DFT results

the Σ13 (510)[001] symmetric tilt grain boundary in fcc Cu was studied in r2SCAN + Landauer transport (remark: this method missed its lab check), where its RA equals 0.111 fΩ m², its average electron reflection coefficient equals 11.2 % and its G/A (Landauer) equals 1.003 ×10¹⁵ S/m².